First-principles data

When the band of the Si-O stretch of OH bonded to Si (mixed with the motion of the slab's own bonds; the 2nd highest in wavenumber of 3 such; 3 modes per cell) at the reacting site after the step O-H* + O-Ru(C5H5)* → (O)2Ru* + CpH (earlier: RuCp2 binds at O-H and loses Cp as CpH) on amorphous SiO2 with 4.1 OH per nm² (1.5 nm² cell) is calculated with DFT (PBEsol) (remark: such values missed their lab check in r2SCAN+rVV10; one small patch, and a learned potential made the glass; the product may have lower forms), the mean harmonic wavenumber weighted by IR intensity is 945 1/cm.